- InRbTe2 (space group I4/mcm): r2SCAN+rVV10 volume 35.9 Å³/atom
- Mo3CsS3 (space group P63/m): r2SCAN+rVV10 volume 23.4 Å³/atom